Calculated properties

scheelite-type CaWO$_4$ (001) grown on zinc-blende BN (100) was studied in r2SCAN+rVV10 with HSE06 band edges, where its valence offset (film less substrate) equals -1.37 eV and its conduction offset (film less substrate) equals -1.58 eV.

Within r2SCAN+rVV10, orthorhombic Ni$_2$Si (001) on top of β-TeO$_3$ (10$\bar{1}$1) is found to have a shortest distance across of 1.61 Å and an interface dipole of -0.674 eV.

Sr$_3$In$_2$Ge (#63) was studied in r2SCAN meta-GGA, where its shear modulus equals 23 GPa and its Young's modulus equals 56 GPa.

cubic HfB$_{12}$ (111) on top of β-Ta$_2$N (0001) was studied in r2SCAN+rVV10, where its work of separation equals 8.59 J/m², its shortest distance across equals 2.38 Å and its contact potential equals 1.22 eV.

Within r2SCAN+rVV10, cubic ScPd$_3$ (100) on top of rhombohedral NaErS$_2$ (10$\bar{1}$4) is found to have a shortest distance across of 2.57 Å and an interface dipole of 0.781 eV.

YPdAl$_4$Ge$_2$ (#166) was studied in r2SCAN meta-GGA, where its energy of formation equals -0.61 eV per atom.

Within r2SCAN+rVV10, fcc Cu (100) on top of NaCl-type TmN (100) (remark: this method failed a lab check: work of separation) is found to have a work of separation of 1.54 J/m².

Within r2SCAN+rVV10, orthorhombic BaZnOS (010) on top of monoclinic BiVO$_4$ (11$\bar{1}$) is found to have a work of separation of 0.637 J/m², a shortest distance across of 2.55 Å and an interface dipole of 0.806 eV.

Within r2SCAN+rVV10, Pm-3m CuAu3(110) on Im-3m W(110) is found to have a work of separation of 3.96 J/m², a shortest distance across of 2.61 Å and a contact potential of -0.262 eV.

orthorhombic GeSe (001) on top of monoclinic LuNbO$_4$ (010) was studied in r2SCAN+rVV10, where its work of separation equals 0.359 J/m², its shortest distance across equals 2.86 Å and its interface dipole equals -0.371 eV.

a Lu/InAlP$_2$ (001) Schottky junction was studied in r2SCAN with HSE06 band edges (remark: this method failed a lab check: a barrier's change between two contacts on one III–V crystal; this method failed a lab check: a barrier's change between two nitrides or other such compounds on Si or Ge), where its electron barrier equals 0.801 eV and its hole barrier equals 1.43 eV.

cubic NiAl (110) on top of cubic CaO (100) was studied in r2SCAN+rVV10, where its shortest distance across equals 1.88 Å and its interface dipole equals 2.57 eV.

Within r2SCAN+rVV10, P63/mcm Zr5Si3(0001) on P42/nmc Zn3P2(101) (remark: this method failed a lab check: work of separation) is found to have a work of separation of 2.49 J/m².

tetragonal Ba$_2$HfS$_4$ (001) grown on tetragonal Ba$_3$SiO$_5$ (001) was studied in r2SCAN+rVV10 with HSE06 band edges, where its valence offset (film less substrate) equals -0.369 eV and its conduction offset (film less substrate) equals -3.69 eV.

Within r2SCAN meta-GGA, Tl on Si(110) is found to have an interface energy of 0.950 J/m².

cubic SrO (100) on top of monoclinic V$_2$O$_5$ (001) was studied in r2SCAN+rVV10, where its work of separation equals 0.605 J/m², its shortest distance across equals 2.49 Å and its interface dipole equals -3.19 eV.